{"compound": "CH3N(CH3)CHC* → N(CH3)2* + CHC* on Al/Ni-terminated NiAl(110)", "method": "rev-vdW-DF2", "C–N distance in the transition state, breaking bond [Å]": 2.55, "transition-state imaginary-mode wavenumber with immobile slab atoms, sign dropped [1/cm]": 93, "Bader charge on the adsorbate in the transition state (net) [e]": -1.70, "ZPE difference between transition state and initial state [eV]": -0.14}
{"compound": "CH3C(CH)(CH3)N* → CH3C(CH)CH3* + N* on the Si-terminated (10-11) surface of hexagonal MoSi2", "method": "rev-vdW-DF2", "C–N distance in the transition state, breaking bond [Å]": 2.21, "transition-state imaginary-mode wavenumber with immobile slab atoms, sign dropped [1/cm]": 214, "Bader charge on the adsorbate in the transition state (net) [e]": -2.52, "ZPE difference between transition state and initial state [eV]": -0.08}